According to DFT-r2SCAN, an O atom (bonded to 3 In; 3.13 Å from the defect) at interstitial H (charge -1; as H on metal; nearest metals Zn at 1.7 Å, In at 1.9 Å, In at 3.1 Å, Zn at 3.2 Å and In at 3.2 Å) in amorphous In-Ga-Zn oxide (In:Ga:Zn = 4:1:1) (remark: not checked against measurements; a learned potential made the glass; usually not the lowest form at this charge; without the cell's charged background, about 0.2 eV higher per unit of positive charge; with the core hole its sign may differ) has a ΔEB(O 1s, initial state) with respect to the pristine-film O average of -0.07 eV and an initial-state oxygen 1s core-electron binding energy minus that of the same atom without the defect of 0.21 eV. According to DFT-r2SCAN, an O atom (bonded to 4 In; 3.99 Å from the defect) (the higher in shift of 2 such) at interstitial H (charge -1; as a hydroxyl; nearest metals In at 2.4 Å, In at 2.5 Å, In at 2.7 Å, In at 2.9 Å and In at 2.9 Å) in In2O3 in the amorphous phase (remark: not checked against measurements; a learned potential made the glass; it may ionize in a larger cell; metals trap two of the electrons, and in HSE06 such forms are almost never as stable as charge +1; includes a lasting rearrangement of the glass; without the cell's charged background, about 0.2 eV higher per unit of positive charge; with the core hole its sign may differ) has a ΔEB(O 1s, initial state) with respect to the pristine-film O average of 0.40 eV and an initial-state oxygen 1s core-electron binding energy minus that of the same atom without the defect of 0.32 eV. According to DFT-r2SCAN, an O atom (bonded to 3 In and 1 Ga; 3.33 Å from the defect) at an O vacancy with one H 2.1 Å away (charge -1; as H on metal; the missing O was bonded to 3 In and 1 Zn; the metals nearest to the vacant site are Zn at 1.7 Å, In at 1.7 Å, In at 2.1 Å, In at 2.6 Å and Zn at 3.6 Å) in amorphous InGaZnO_x (In/Ga/Zn molar ratio 2/1/2) (remark: not checked against measurements; a learned potential made the glass; it may ionize in a larger cell; metals trap two of the electrons, and in HSE06 such forms are almost never as stable as charge +1; without the cell's charged background, about 0.2 eV higher per unit of positive charge; with the core hole its sign may differ) has a ΔEB(O 1s, initial state) with respect to the pristine-film O average of 0.28 eV and an initial-state oxygen 1s core-electron binding energy minus that of the same atom without the defect of 0.14 eV. At the DFT-r2SCAN level, an O atom (bonded to 3 In and 1 Ga; 3.65 Å from the defect) at an O vacancy (charge 0; the missing O was bonded to 2 In and 2 Zn; nearest metals Zn at 1.5 Å, In at 1.9 Å, In at 2.3 Å, Zn at 2.3 Å and Zn at 3.5 Å) in amorphous InGaZnO_x (In/Ga/Zn molar ratio 3/1/1) (remark: not checked against measurements; a learned potential made the glass; it may ionize in a larger cell; with the core hole its sign may differ) shows a ΔEB(O 1s, initial state) with respect to the pristine-film O average of 0.34 eV and an initial-state oxygen 1s core-electron binding energy minus that of the same atom without the defect of -0.18 eV. At the DFT-r2SCAN level, an O atom (bonded to 1 In and 2 Ga; 3.93 Å from the defect) at interstitial H (charge -1; as a hydroxyl; nearest metals Ga at 2.3 Å, Ga at 2.5 Å, In at 2.6 Å, Ga at 2.6 Å and In at 2.9 Å) in indium gallium oxide (amorphous, 1 In per 1 Ga) (remark: not checked against measurements; a learned potential made the glass; metals trap two of the electrons, and in HSE06 such forms are almost never as stable as charge +1; includes a lasting rearrangement of the glass; without the cell's charged background, about 0.2 eV higher per unit of positive charge; with the core hole its sign may differ) shows a ΔEB(O 1s, initial state) with respect to the pristine-film O average of 0.16 eV and an initial-state oxygen 1s core-electron binding energy minus that of the same atom without the defect of 0.01 eV. According to DFT-r2SCAN, an O atom (bonded to 3 In and 1 Zn; 3.39 Å from the defect) at an O vacancy with one H 3.3 Å away (charge -1; as H on metal; the missing O was bonded to 3 In and 1 Zn; the metals nearest to the vacant site are In at 1.7 Å, In at 2.1 Å, In at 2.5 Å, In at 2.7 Å and Zn at 3.7 Å) in amorphous In-Ga-Zn oxide (In:Ga:Zn = 3:1:2) (remark: not checked against measurements; a learned potential made the glass; it may ionize in a larger cell; metals trap two of the electrons, and in HSE06 such forms are almost never as stable as charge +1; without the cell's charged background, about 0.2 eV higher per unit of positive charge; with the core hole its sign may differ) has a ΔEB(O 1s, initial state) with respect to the pristine-film O average of -0.49 eV and an initial-state oxygen 1s core-electron binding energy minus that of the same atom without the defect of 0.15 eV. At the DFT-r2SCAN level, an O atom (bonded to 4 In; 3.62 Å from the defect) at interstitial H (charge +1; as a hydroxyl; nearest metals Zn at 2.4 Å, In at 2.6 Å, In at 2.8 Å, In at 2.9 Å and In at 3.0 Å) in indium zinc oxide (amorphous, 2 In per 1 Zn) (remark: not checked against measurements; a learned potential made the glass; the structure isn't a minimum in HSE06; without the cell's charged background, about 0.2 eV higher per unit of positive charge; with the core hole its sign may differ) shows a ΔEB(O 1s, initial state) with respect to the pristine-film O average of -0.39 eV and an initial-state oxygen 1s core-electron binding energy minus that of the same atom without the defect of 0.10 eV. At the DFT-r2SCAN level, an O atom (bonded to 1 In and 2 Ga; 3.67 Å from the defect) at interstitial H (charge +1; as a hydroxyl; nearest metals Ga at 2.3 Å, Ga at 2.5 Å, Ga at 2.6 Å, Ga at 2.7 Å and Ga at 2.9 Å) in indium gallium oxide (amorphous, 1 In per 5 Ga) (remark: not checked against measurements; a learned potential made the glass; without the cell's charged background, about 0.2 eV higher per unit of positive charge; with the core hole its sign may differ) shows a ΔEB(O 1s, initial state) with respect to the pristine-film O average of -0.57 eV and an initial-state oxygen 1s core-electron binding energy minus that of the same atom without the defect of 0.17 eV. According to DFT-r2SCAN, an O atom (bonded to 1 In, 1 Ga and 2 Zn; 3.38 Å from the defect) at interstitial H (charge -1; as a hydroxyl; nearest metals Zn at 2.3 Å, Zn at 2.4 Å, Zn at 2.5 Å, In at 2.9 Å and Zn at 2.9 Å) in amorphous InGaZnO_x (In/Ga/Zn molar ratio 5/1/6) (remark: not checked against measurements; a learned potential made the glass; it may ionize in a larger cell; metals trap two of the electrons, and in HSE06 such forms are almost never as stable as charge +1; includes a lasting rearrangement of the glass; without the cell's charged background, about 0.2 eV higher per unit of positive charge; with the core hole its sign may differ) has a ΔEB(O 1s, initial state) with respect to the pristine-film O average of 0.40 eV and an initial-state oxygen 1s core-electron binding energy minus that of the same atom without the defect of -0.09 eV. At the DFT-r2SCAN level, an O atom (bonded to 3 Ga; 3.93 Å from the defect) at an O vacancy (charge 0; the missing O was bonded to 2 Ga; nearest metals Ga at 1.4 Å, Ga at 1.6 Å, Ga at 2.7 Å, Ga at 3.6 Å and Ga at 3.6 Å) in Ga2O3 in the amorphous phase (remark: not checked against measurements; a learned potential made the glass; with the core hole its sign may differ) shows a ΔEB(O 1s, initial state) with respect to the pristine-film O average of -0.38 eV and an initial-state oxygen 1s core-electron binding energy minus that of the same atom without the defect of -0.06 eV. At the DFT-r2SCAN level, an O atom (bonded to 3 In; 3.93 Å from the defect) at interstitial H (charge -1; as H on metal; nearest metals In at 1.8 Å, In at 2.0 Å, In at 2.1 Å, Ga at 3.2 Å and In at 3.5 Å) in indium gallium oxide (amorphous, 2 In per 1 Ga) (remark: not checked against measurements; a learned potential made the glass; usually not the lowest form at this charge; without the cell's charged background, about 0.2 eV higher per unit of positive charge; with the core hole its sign may differ) shows a ΔEB(O 1s, initial state) with respect to the pristine-film O average of -0.67 eV and an initial-state oxygen 1s core-electron binding energy minus that of the same atom without the defect of -0.28 eV. At the DFT-r2SCAN level, an O atom (bonded to 1 In, 2 Ga and 1 Zn; 3.32 Å from the defect) at interstitial H (charge +1; as a hydroxyl; nearest metals Ga at 2.5 Å, In at 2.7 Å, Ga at 2.9 Å, In at 3.1 Å and Zn at 3.1 Å) in amorphous InGaZnO4 (cooled at 3 K/ps) (remark: not checked against measurements; a learned potential made the glass; without the cell's charged background, about 0.2 eV higher per unit of positive charge; with the core hole its sign may differ) shows a ΔEB(O 1s, initial state) with respect to the pristine-film O average of 0.31 eV and an initial-state oxygen 1s core-electron binding energy minus that of the same atom without the defect of 0.38 eV. According to DFT-r2SCAN, an O atom (bonded to 3 Ga; 2.05 Å from the defect) at an O vacancy holding two H (charge 0; as two H on metals; the missing O was bonded to 3 Ga; nearest metals Ga at 1.7 Å, Ga at 1.9 Å, Ga at 2.1 Å, Zn at 2.9 Å and Ga at 3.0 Å) in gallium zinc oxide (amorphous, 5 Ga per 1 Zn) (remark: not checked against measurements; a learned potential made the glass; with the core hole its sign may differ) has a ΔEB(O 1s, initial state) with respect to the pristine-film O average of -0.32 eV and an initial-state oxygen 1s core-electron binding energy minus that of the same atom without the defect of 0.17 eV. At the DFT-r2SCAN level, an O atom (bonded to 3 In; 1.64 Å from the defect) at interstitial H (charge -1; as a hydroxyl; nearest metals In at 2.6 Å, In at 2.8 Å, In at 2.8 Å, In at 2.8 Å and In at 2.8 Å) in amorphous In-Zn oxide (In:Zn = 5:1) (remark: not checked against measurements; a learned potential made the glass; it may ionize in a larger cell; metals trap two of the electrons, and in HSE06 such forms are almost never as stable as charge +1; includes a lasting rearrangement of the glass; without the cell's charged background, about 0.2 eV higher per unit of positive charge; with the core hole its sign may differ) shows a ΔEB(O 1s, initial state) with respect to the pristine-film O average of 0.07 eV and an initial-state oxygen 1s core-electron binding energy minus that of the same atom without the defect of 0.25 eV. According to DFT-r2SCAN, an O atom (bonded to 1 In and 3 Ga; to 1 In and 2 Ga without the defect; 3.49 Å from the defect) at an O vacancy (charge +2; the missing O was bonded to 2 In and 2 Ga; nearest metals Ga at 2.3 Å, In at 2.3 Å, Ga at 2.4 Å, In at 2.6 Å and Ga at 3.4 Å) in indium gallium oxide (amorphous, 3 In per 1 Ga) (remark: not checked against measurements; a learned potential made the glass; includes a lasting rearrangement of the glass; without the cell's charged background, about 0.2 eV higher per unit of positive charge; with the core hole its sign may differ) has a ΔEB(O 1s, initial state) with respect to the pristine-film O average of 0.09 eV and an initial-state oxygen 1s core-electron binding energy minus that of the same atom without the defect of -0.01 eV. According to DFT-r2SCAN, an O vacancy holding two H (charge +2) in amorphous In-Ga-Zn oxide (In:Ga:Zn = 2:1:1) (remark: not checked against measurements; a learned potential made the glass; without the cell's charged background, about 0.2 eV higher per unit of positive charge; with the core hole its sign may differ; some sites include a lasting rearrangement of the glass) has an O 1s core-level shift ΔEB in the initial-state approximation, averaged over O within 4 Å of the defect excluding hydroxyl groups and referenced to those atoms without the defect (mean value for 8 sites) of 0.17 eV, a lowest of 8 per-site averages of the initial-state O 1s XPS binding energy shift for non-hydroxyl oxygen within 4 Å of the defect, with respect to the same atoms in its absence of 0.06 eV and an initial-state O 1s binding energy shift (averaged over non-hydroxyl O within 4 Å of the defect, relative to the same atoms in the defect-free structure, maximum of 8 sites) of 0.27 eV.